compound & space group & system & functional & remark & result \\
\hline
double perovskite MgLa2PtO6 & - & (010) surface plane, 8.5 Å film & HSE06 & - & electron affinity 4.08 eV \\
HfSi3O8 & Immm & - & SevenNet-l3i5 (machine-learned potential) & doubtful: the cell and its end members may not have kept one structure & energy of mixing from HfO2 and SiO2 in the P42/mnm structure 150.2 meV/atom \\
La2Al4Sn3Si & Amm2 & - & PBEsol & - & formation energy -0.29 eV per atom \\
LiScZrCoCu2Al3 & No. 6 & - & r2SCAN & - & formation energy -0.32 eV per atom \\